Na₆AsPO₈ [P23, #195], 2.5 GPa by mBJ -> electron effective mass m* 0.74 m_0
ordered K₀.₅Li₀.₅Ta₀.₅Nb₀.₅O₃ [C2, #5], in the LiAgTaNbO₆ lattice by optB88-vdW (remark: doubtful) -> electron effective mass m* 3.59 m_0
ordered Y₂In₂Al₀.₅Ga₀.₅N₅ [Pm, #6] by DFT-PBEsol -> electron effective mass m* 0.19 m_0
ordered Mg₀.₅Zn₀.₅F₂ [Cmmm, #65] by DFT-r2SCAN -> electron effective mass m* 0.52 m_0
LiBiO₃ (lithium bismuthate) [R3̄c, #167] by DFT-PBE -> electron effective mass m* 0.40 m_0
Zn₂MgO₃ [P6₃mc, #186], 12 GPa by DFT-r2SCAN -> electron effective mass m* 0.27 m_0
ordered Hf₀.₅Zr₀.₅GeO₄ [P2, #3], in the HfZrTi₂O₈ lattice by PBEsol+U -> electron effective mass m* 0.57 m_0
CuNaI₂O₆ [Pc, #7] by DFT-PBEsol -> electron effective mass m* 0.69 m_0
Cs2FBr [Fm-3m] by RPBE -> electron effective mass m* 0.52 m_0
ScInSi2O7 [C2], at 12 GPa by DFT-PBEsol -> electron effective mass m* 0.53 m_0
Ga₃In₂AlN₆ [Cm, #8], uniaxially strained by +1% along [100] by DFT-PBE -> electron effective mass m* 0.12 m_0
Ta₂O₅ (tantalum pentoxide) [Cmmm, #65] by DFT-PBEsol (remark: doubtful) -> electron effective mass m* 0.39 m_0
ordered Mg₀.₂₅Cd₀.₂₅Zn₀.₅Se [Cm, #8] by PW91 -> electron effective mass m* 0.11 m_0
Li8HfO6 [R-3], +2% uniaxial strain along [0001] by DFT-PBE -> electron effective mass m* 1.55 m_0
ordered Sn₁.₅Ge₀.₅SiN₄ [Pm, #6], 6 GPa by DFT-PBEsol -> electron effective mass m* 0.27 m_0
rutile TiO2 [P42/mnm], +3.6% shear strain between [110] and [001] by DFT-PBEsol (remark: doubtful) -> electron effective mass m* 0.83 m_0 [experiment: unstrained TiO2 (anatase, I41/amd): electron mass = 1 m_e (single crystal)]
GeHf2N4 [P21/m] by DFT (LDA) (remark: doubtful) -> electron effective mass m* 0.46 m_0
Zr₂GeO₆ [P3̄m1, #164] by DFT-PBEsol -> electron effective mass m* 1.04 m_0
CuGaSiO4 [Cc], +0.5% biaxial strain in the (001) plane by r2SCAN+D4 -> electron effective mass m* 1.05 m_0
Ga3B3N5As [Cm] by DFT-PBEsol -> electron effective mass m* 0.40 m_0
NaLiSe [F-43m], -0.75% biaxial strain in the (001) plane by GLLB-SC -> electron effective mass m* 0.31 m_0
ordered Si₀.₂₅Ge₀.₇₅O₂ [Immm, #71] by DFT-PBEsol -> electron effective mass m* 0.28 m_0
ZrSiO₄ (zirconium silicate) [Cmmm, #65], in the ZrGeO₄ lattice by DFT-r2SCAN -> electron effective mass m* 0.54 m_0
ordered YGa₀.₅Al₀.₅O₃ [R3, #146] by r2SCAN+rVV10 -> electron effective mass m* 0.82 m_0